formula, system, method, remark, result
β-Si3N4(0001) with 6.0 NH2 and 6.0 NH per nm², "reaction Ta-N-H* + Si2Cl6 → Ta-N-Si(SiCl3)Cl2* + HCl (next cycle's ligand exchange; following N-H* + TaCl5 → N-TaCl4* + HCl and then N-TaCl4* + NH3 → N-TaCl3(NH2)* + HCl and then N-TaCl3(NH2)* + NH3 → N-TaCl2(NH2)2* + HCl and then N-TaCl2(NH2)2* + NH3 → N-TaCl(NH2)3* + HCl and then N-TaCl(NH2)3* + NH3 → N-Ta(NH2)4* + HCl; the grafted Ta is bonded to one NH of the surface; SiCl3 = trichlorosilyl), 1.50 nm² cell", HSE06-D3(BJ)//r²SCAN+rVV10, r2SCAN+rVV10 missed its lab check on barriers; a higher saddle may lie on the way, barrier height ΔE‡ referenced to the adsorbed reactant state 1.17 eV; ΔETS (vs. separated reactants) -0.53 eV
"SiO₂(101) (α-cristobalite, 4.9 single silanols/nm²)", "reaction O-H* + Pd(acac)2 → O-Pd(acac)* + Hacac (first ligand exchange), A_cell = 1.63 nm²", RPBE//r²SCAN+rVV10, r2SCAN+rVV10 missed its lab check on barriers, "barrier height ΔE‡ referenced to the adsorbed reactant state 1.06 eV; ΔETS (vs. separated reactants) 1.22 eV; activation barrier for the reverse reaction, starting from the adsorbed products 0.21 eV"
Ge(001)-(2×1) with all other surface sites capped by H, "reaction SiCl3* + H* → SiCl2* + HCl(g) (elimination from an adsorbed fragment; the group's Cl leaves with the other site's H, and its Si atom bonds to that site) at the two atoms of one dimer (Ge-SiCl3 and Ge-H), in-plane supercell area 2.56 nm²", ωB97M-V//r²SCAN+rVV10, not checked against measurements, "reaction barrier 3.12 eV; Ea,rev (from adsorbed products) 1.03 eV"
"hydroxylated α-Al2O3(0001), with 15.3 bridging OH per nm²", "reaction O-HfCl3* + H2O → O-HfCl2(OH)* + HCl (co-reactant's ligand exchange; following O-H* + HfCl4 → O-HfCl3* + HCl; the grafted Hf is bonded to one O and two OH of the surface), 1.37 nm² cell", RPBE//r²SCAN+rVV10, r2SCAN+rVV10 missed its lab check on barriers, "kinetic barrier, largest minimum-to-TS energy rise 0.69 eV; energy of the transition state above the separated reactants 0.36 eV; reverse reaction barrier, largest minimum-to-saddle-point rise 0.22 eV"
Si₀.₅Ge₀.₅(100)-2×1 with one H saturating the dangling bond of each dimer atom, "etch step F2(g) → F (on a further Si) + F (on the site's own Ge), with the surface's Si-Ge and Ge-Si parted, and Si-Ge formed (the first reaction of F2 near the Ge-Ge back bond of (*Ge)(*Si)(*SiH)GeH), at a site with one Ge that starts bonded to H at 1.54, Si at 2.40, Si at 2.46 and Ge at 2.44 Å, 1.22 nm² cell", r²SCAN+rVV10, this method missed its lab check on barriers; another bond may react more easily; no saddle was found; one random arrangement of the alloy, kinetic barrier from the starting point of the reaction pathway 0.00 eV
hydroxylated rutile SnO₂ (110) surface with terminal and bridging OH densities of 4.7 and 4.7 nm⁻² respectively, "reaction OH* + EtOH → OEt* + H2O (surface group's replacement), in-plane supercell area 1.29 nm²", r²SCAN+rVV10, not checked against measurements; a lower path may exist; sensitive to the slab's thickness, "forward reaction barrier from the adsorbed state 0.96 eV; energy of the transition state above the separated reactants 0.23 eV; Ea,rev (from adsorbed products) 0.80 eV"
H-Si(110) surface with each top Si atom singly terminated, "etch step (*Si)(*SiH)Si(OH)2 + H2O(g) + H2O(g) → (*Si)Si(OH)3 + *SiH2 + H2O(g) (H2O breaking the Si-Si chain bond, with a second H2O as the proton's relay; once the site has reacted with 1 H2O), A_cell = 1.25 nm²", r²SCAN+rVV10, this method missed its lab check on barriers, "ΔE‡ relative to the adsorbed reactants 1.86 eV; ΔETS vs. isolated reactants 0.84 eV; Ea,rev (from adsorbed products) 1.34 eV"
Co(0001) clean surface, "reaction OMe* + H* → MeOH (ligand's removal by adsorbed hydrogen; following MeOH → OMe* + H*), in-plane supercell area 0.84 nm²", RPBE//r²SCAN+rVV10, not checked against measurements, "kinetic barrier, largest minimum-to-TS energy rise 1.43 eV; Ea,rev (from adsorbed products) 0.95 eV; Ea,overall incl. desorption (largest energy increase from any state to a later one) 1.43 eV"
clean (110) surface of GaP, "etch step *GaF2 + HF(g) → *GaF2-F + H (on 1 P), where F is shared with Ga (HF splitting its H-F bond; once the site has reacted with 2 HF), 1.25 nm² slab cell", ωB97M-V//r²SCAN+rVV10, not checked against measurements; a barrierless path may exist, ΔE‡ from an intermediate 0.50 eV; ΔETS (relative to the separated reactants) -0.59 eV; reverse reaction barrier with an intermediate as the initial state 0.79 eV
Ge(110)-H surface, "reaction H* + H* → H2(g) (recombinative desorption) at two top atoms that face each other across a trough (Ge-H and Sn-H), in-plane supercell area 1.36 nm²", RPBE//r²SCAN+rVV10, r2SCAN+rVV10 missed its lab check on barriers, "reaction barrier 0.97 eV; Ea,rev (from adsorbed products) 0.20 eV; Ea,overall incl. desorption (largest energy increase from any state to a later one) 0.97 eV"
"ScF₃(100), fivefold site", "ligand transfer F* + SOCl2 → Cl* + SOFCl, which hands Cl to a top Sc atom (originally bonded to 5 F), 1.62 nm² slab cell", RPBE//r²SCAN+rVV10, r2SCAN+rVV10 missed its lab check on barriers; a lower path may exist, "intrinsic barrier from the adsorbed state 1.09 eV; ΔETS (relative to the separated reactants) 0.75 eV; reverse activation barrier relative to the adsorbed products 0.03 eV; Ea,overall (largest rise from any state to a later one, incl. desorption) 1.09 eV"
hydroxylated wurtzite ZnO(0001) facet with bridging OH groups at a density of 5.6 per square nanometre, "reaction O-ZnCl* + H2O → O-Zn(OH)* + HCl (co-reactant's ligand exchange; following O-H* + ZnCl2 → O-ZnCl* + HCl; the grafted Zn is bonded to one O and one OH of the surface), A_cell = 1.08 nm²", RPBE//r²SCAN+rVV10, r2SCAN+rVV10 missed its lab check on barriers; a higher saddle may lie on the way; a lower path may exist; other bonds change too; the barrier may be largely the molecule's release from another site; the polar slab has an unscreened field; the products lie above the transition state; the reference surface relaxed to a lower form; the saddle covers only part of the step; the surface rearranged as it relaxed, barrier height ΔE‡ referenced to the adsorbed reactant state 1.09 eV; ΔETS (vs. separated reactants) 0.28 eV; overall ΔE‡ including the desorption step (greatest rise from any state to any that follows it) 1.82 eV
free sheet of graphene, "etch step O2(g) → 2 O (each on 2 C) (O2 breaking its O-O bond), 1.30 nm² cell", r²SCAN+rVV10, not checked against measurements; a lower path may exist, "intrinsic barrier from the adsorbed state 3.62 eV; ΔETS (relative to the separated reactants) 3.49 eV; barrier height for the reverse reaction 1.63 eV; overall barrier height, max(Ej − Ei) for state j after state i 3.62 eV"
"NH₂/OH/NH-terminated a-Si₂N₂O (1.7, 3.4 and 3.4 groups/nm², respectively)", "etch step (*NH)2(*O)SiF + HCl(g) → (*NH)(*O)SiClF + *NH2 (HCl breaking the Si-N back bond), Si site with initial bond lengths Si–F 1.59 Å, Si–O 1.64 Å, Si–N 1.69 and 1.71 Å, 1.71 Å bond cleaved, 1.18 nm² cell", RPBE//r²SCAN+rVV10, "r2SCAN+rVV10 missed its lab check on barriers; a higher saddle may lie on the way; a proton is already shared or passed in the adsorbed state; its edge-sharing tetrahedra may be unusually reactive; one patch of a glass that a learned potential made; one site of one small amorphous model; the saddle covers only a later part of the step; the surface is metastable, as it has a lower form", ΔE‡ relative to the adsorbed reactants 1.03 eV
clean anatase-TiO₂(101), "reaction SiH3(NiPr2) → SiH3* + NiPr2* (dissociative adsorption), A_cell = 1.16 nm²", r²SCAN+rVV10, this method missed its lab check on barriers, "barrier height ΔE‡ referenced to the adsorbed reactant state 0.61 eV; ΔETS (vs. separated reactants) -0.29 eV; reverse activation barrier Ea,r 0.76 eV; overall kinetic barrier (largest E_later − E_earlier over all pairs of states) 0.61 eV"
Nb(110) with 0.8×10¹⁴ F/cm² on its terrace, "etch step *NbO + *F → NbOF(g) (the Nb is an adatom, and takes F from the terrace), 1.23 nm² slab cell", r²SCAN+rVV10, not checked against measurements; a higher saddle may lie on the way, activation energy Ea 0.37 eV
bare GaAs(110) slab, "etch step *GaCl + HCl(g) → *GaCl-Cl + H (on 1 As), where Cl is shared with Ga (HCl splitting its H-Cl bond; once the site has reacted with 1 HCl), A_cell = 1.35 nm²", HSE06-D3(BJ)//r²SCAN+rVV10, not checked against measurements; a barrierless path may exist; a higher saddle may lie on the way; a lower path may exist; the molecule first splits at other atoms; the saddle covers only a later part of the step, kinetic barrier from the starting point of the reaction pathway 1.13 eV; ΔETS vs. isolated reactants -0.15 eV
Ir(111) clean surface, "reaction Ti(NMe2)4 → Ti(NMe2)3* + NMe2* (dissociative adsorption), in-plane supercell area 1.02 nm²", rev-vdW-DF2//r²SCAN+rVV10, r2SCAN+rVV10 missed its lab check on barriers; crowded by its periodic images; the saddle may be that of another motion, forward reaction barrier from the adsorbed state 0.62 eV; energy of the transition state above the separated reactants -2.22 eV; reverse activation barrier Ea(rev) 0.50 eV; overall kinetic barrier (largest cumulative energy climb between any state and a later one) 0.62 eV
InF₃(011̄2) facet, "ligand transfer F* + HI → I* + HF, which hands I to a top In atom (originally bonded to 6 F), 1.17 nm² slab cell", RPBE//r²SCAN+rVV10, r2SCAN+rVV10 missed its lab check on barriers, intrinsic barrier from the adsorbed state 0.14 eV; ΔETS (relative to the separated reactants) 0.28 eV; reverse activation barrier relative to the adsorbed products 0.92 eV
β-ZrF₄(100) surface, "ligand transfer F* + HBr → Br* + HF, which hands Br to a top Zr atom (originally bonded to 6 F), 1.54 nm² slab cell", HSE06-D3(BJ)//r²SCAN+rVV10, r2SCAN+rVV10 missed its lab check on barriers; a barrierless path may exist, intrinsic barrier from the adsorbed state 0.61 eV; ΔETS (relative to the separated reactants) 0.04 eV; reverse activation barrier relative to the adsorbed products 0.28 eV
clean silicon (001) 2×1 surface under an equibiaxial in-plane strain of +1.5%, "reaction P (second layer) + Si (top layer) → P (top layer) + Si (second layer) (direct exchange between the top two layers; the two bonded atoms swap places directly, with no adatom or vacancy to help), in-plane supercell area 2.44 nm²", RPBE//r²SCAN+rVV10, not checked against measurements; a bare dimer is flat rather than buckled in some state; a higher saddle may lie on the way; its electronic state is in doubt; on this stretched face a flat dimer may be lower, "kinetic barrier, largest minimum-to-TS energy rise 1.35 eV; reverse reaction barrier, largest minimum-to-saddle-point rise 1.96 eV"
HfSiO₄ in the amorphous state, "reaction Si-O + HBr → Si-Br + H-O of one molecule with one Si-O bond, at one 1.61 Å bond of the attacked SiO4 unit, selected for low transition-state energy, the leaving O bridging 1 Si and 1 Hf at an angle of 109°", PBE0-D3(BJ) on r²SCAN+rVV10 geometries, "barely checked against measurements; a learned potential made the glass; other bonds change too; probably about 0.2 eV too low, to judge by coupled cluster on molecules; the search is unsure in glasses with a metal; the molecule is no longer intact at the start; the attacked bond doesn't fully break; a higher saddle may lie on the way", reaction barrier measured from the molecule's most stable state beside the bond 0.57 eV
LaF3(0001), "ligand transfer F* + SiF2Cl2 → Cl* + SiF3Cl, which hands Cl to a top La atom (originally bonded to 9 F), 1.33 nm² cell", ωB97M-V//r²SCAN+rVV10, r2SCAN+rVV10 missed its lab check on barriers; a higher saddle may lie on the way; other bonds change too, intrinsic barrier from the adsorbed state 0.46 eV
otherwise H-covered 3C-SiC(001)-2×1, "reaction SiCl2(g) → SiCl2* (addition to dangling bonds; one Si atom bonds to the bare site) at a bare Si atom, a neighbouring Si bears H, 1.52 nm² cell", r²SCAN+rVV10, this method missed its lab check on barriers; no saddle was found; the barrier from the intact adsorbed state is unknown, reaction barrier referenced to the starting point of the path 0.00 eV